Calculations on the dissociation of gaseous Rh(NH₂)₂ into Rh(NH₂) and NH₂ with r2SCAN-D4//ωB97X-D3(BJ) (remark: not checked against measurements) yield a bond dissociation energy at 0 K of 2.90 eV.
With ωB97M-V//ωB97X-D3(BJ), we obtain for the dissociation of gaseous BCl₃(AsH₃) into BCl₃ and AsH₃ (remark: not checked against measurements) a bond dissociation energy at 0 K of -0.09 eV.
With CCSD(T)//ωB97X-D3(BJ), we obtain for the gas-phase dissociation ZrO(OH)2 → ZrO(OH) + OH (remark: not checked against measurements) a bond dissociation energy at 0 K of 5.27 eV.
With CCSD(T)//ωB97X-D3(BJ), we obtain for the gas-phase dissociation SiMe2(SiMe3) → SiMe2 + SiMe3 (remark: not checked against measurements) a bond dissociation energy at 0 K of 2.35 eV.
With PBE0-D3(BJ)//ωB97X-D3(BJ), we obtain for the reaction MoSF(g) → MoF(g) + S(g) (remark: not checked against measurements) a bond dissociation energy at 0 K of 4.49 eV.
With r2SCAN-D4//ωB97X-D3(BJ), we obtain for the gas-phase dissociation In(EtCp)Me2 → InMe2 + EtCp (remark: not checked against measurements) a bond dissociation energy at 0 K of 2.37 eV.
Calculations on the gas-phase dissociation TaCl4(NHtBu) → TaCl4 + NHtBu with PBE0-D3(BJ)//ωB97X-D3(BJ) (remark: not checked against measurements) yield a bond dissociation energy at 0 K of 3.40 eV.
With ωB97M-V//ωB97X-D3(BJ), we obtain for the gas-phase dissociation SnF(dmamp) → Sn(dmamp) + F (dmamp: 1-dimethylamino-2-methyl-2-propoxo) (remark: not checked against measurements) a bond dissociation energy at 0 K of 5.53 eV.
With r2SCAN-D4//ωB97X-D3(BJ), we obtain for the reaction HfF₂(NH₂)(g) → HfF(NH₂)(g) + F(g) (remark: not checked against measurements; the spin-orbit correction may lower a closed shell slightly too much) a bond dissociation energy at 0 K of 7.03 eV.
With B2GP-PLYP-D3(BJ)//ωB97X-D3(BJ), we obtain for the reaction SbOCl(g) → SbCl(g) + O(g) (remark: not checked against measurements) a bond dissociation energy at 0 K of 4.53 eV.
Calculations on the gas-phase dissociation SiH3Et → SiH3 + C2H5 with B2GP-PLYP-D3(BJ)//ωB97X-D3(BJ) (remark: not checked against measurements) yield a bond dissociation energy at 0 K of 3.51 eV.
With r2SCAN-D4//ωB97X-D3(BJ), we obtain for the gas-phase dissociation ZrCl(OMe)3 → ZrCl(OMe)2 + OCH3 (remark: not checked against measurements) a bond dissociation energy at 0 K of 4.67 eV.